Calculated properties

| crystal | case | theory | remark | result |
|---|---|---|---|---|
| Re solute at the Σ17 (530)[001] symmetrical tilt GB in bcc Mo | substitutional at a Mo site 3.6 Å from the GB plane, one solute per 0.87 nm² | DFT-r2SCAN | this method missed its lab check | segregation energy from a substitutional site in bulk Mo (negative if bound) -0.08 eV |
| Si segregated to the coincidence interface between Mo(001) and TiN(001) | preferred interstitial site, one solute in every 0.79 nm², 8:9 surface cells coincident, 45° twist, TiN lattice strained by -0.7% and -0.7% | DFT-r2SCAN | not checked against measurements; an idealized interface, with no sites tried inside the TiN | segregation energy from a substitutional site in bulk Mo (negative if bound) -0.18 eV |
| cobalt at the coincidence-lattice interface of molybdenum (110) with the tantalum-terminated (0001) face of WC-type TaN | solute coverage 1 atom per 1.05 nm², 15:14 coincidence cell, 0.4° rotation, TaN strained 1.4% and -0.7% | RPBE | not checked against measurements; an idealized interface, with no sites tried inside the TaN | segregation energy from a substitutional site in bulk Mo (negative if bound) (most stable site) -0.36 eV |
| P at the Mo(110)/Ru(0001) coincidence interface | one solute per 1.05 nm² of interface, lattice-matched at 15:16 surface cells with a 24.7° twist, mismatch strain of 3% and 0.9% taken up by Ru | RPBE | not checked against measurements; an idealized interface, with no sites tried inside the Ru | segregation energy from a substitutional site in bulk Mo (negative if bound) (most stable site) -1.07 eV |